Calculated properties

Calculations on an extra Zr atom in hydrogenated amorphous silicon nitride (SiN:H) with 20% H (charge +1, Fermi level at mid-gap, mean over cells' lowest sites) with HSE06 on r2SCAN geometries (remark: not checked against measurements; the glass is a bond-switching model; the guest binds to a flaw of the glass in some cells) yield a solution energy with a gas-phase Zr atom as reference of -5.69 eV.

Calculations on the first transition state in the aqueous cleavage of the Si-O bond of Si(OH)F2-OSi(OH)3 (a cluster model of SiO2) by F⁻ with NH4⁺ (3 further explicit waters, etchant at 1 mol/L, its parts already together, associative path; at this point: Si-F forms) with B3LYP-D4/C-PCM yield a Si–O distance to the leaving group of 1.611 Å, a magnitude of the imaginary vibrational frequency of 163 cm^-1, a d(Si–F) of the forming bond of 2.343 Å and a bond angle between the attacking and departing groups of 84 °.

With r2SCAN+rVV10, we obtain for a regular O atom near the interface of amorphous Al2O3 on SnO(001) (3.8 Å into the amorphous Al2O3 from interface 2, total charge +1, reaction: O-H → H on another O, sought towards the channel's middle) (remark: one path at one site in one model; only H's modes are counted; not checked against measurements) a zero-point energy of the transition state minus that of the reactant state, with hydrogen of -0.122 eV, a ZPE correction to E_a,fwd with D in place of H of -0.086 eV, a change in reverse barrier height due to zero-point energy, H case of -0.121 eV, a zero-point shift of the backward barrier, ²H of -0.086 eV, a ΔZPE of reaction for H of -0.001 eV and a zero-point vibrational energy (ZPVE) correction to the energy of reaction, deuterium case of -0.001 eV.

With DFT-r2SCAN, we obtain for an O atom (bonded to 2 Ga and 1 Zn; 3.90 Å from the defect) at interstitial H (charge -1; as a hydroxyl; nearest metals Ga at 2.5 Å, Zn at 2.6 Å, Ga at 2.7 Å, Zn at 2.8 Å and Ga at 3.0 Å) in amorphous Ga-Zn-O with Ga:Zn = 5:1 (remark: such values missed their lab check; a learned potential made the glass; metals trap two of the electrons) a ¹⁷O quadrupole coupling constant (C_Q) of 5.82 MHz and an electric-field-gradient (EFG) asymmetry η of 0.26.

With HSE06 on r2SCAN geometries, we obtain for S on Te's site at the Cd core of the 30° Shockley partial in CdTe (F-43m) (Burgers vector 1/6⟨112⟩, line along ⟨110⟩, glide plane (111), core structure: glide set, unreconstructed, one defect per 18.5 Å of line) (remark: the same calculation in r2SCAN missed its lab check in Si) a binding energy to the dislocation (positive = attractive) at a Fermi level 0.38 eV above the VBM of 0.14 eV and a binding energy to the dislocation (positive = attractive) at a Fermi level 1.46 eV above the VBM of 0.14 eV.

Calculations on the gallium-sodium pair (Ga(Zn)–Na(Zn)) in B4 ZnO (charge 0, C1 symmetry, local vibrational mode: the 2nd highest of 3 found about its light atoms, mostly of atoms other than the defect's Na) with RPBE at r2SCAN's lattice (remark: its lab check passed, but had no case like this; the defect has a further local mode, which wasn't calculated; may lie within the host's longitudinal optical band) yield a harmonic vibrational frequency of 590 cm^-1.

With rev-vdW-DF2, we obtain for the NH₂* + O* -> NH* + OH* step on the Si-terminated Mo₅Si₃(110) slab a d_TS(N-H), breaking bond of 1.48 Å, a r(H···O) of the newly forming bond in the transition structure of 1.15 Å, a magnitude of the TS imaginary frequency with the slab atoms held fixed of 753 cm^-1, a net Bader charge of the adsorbate at the transition state of -2.19 e and a ΔZPE‡ (forward) of -0.15 eV.

With harmonic transition-state theory on optB88-vdW//rev-vdW-DF2, we obtain for the reaction Me-amd* → CH3NC(CH3)NCH2* + H* on Ni/Si-terminated NiSi(010) (axes b < a < c) (Me-amd: N,N'-dimethylacetamidinate) (remark: the same calculation in rev-vdW-DF2 missed its lab check on barriers; the barrier may be too low, as DFT didn't follow the whole path) a log10 of the forward rate coefficient in s⁻¹ at 200 °C of 1.5, a log10 of the forward rate coefficient in s⁻¹ at 300 °C of 3.4, a log10 of the forward rate coefficient in s⁻¹ at 400 °C of 4.8 and a log10 of the reverse rate constant in s⁻¹ at 300 °C, per site at unit coverages of -0.1.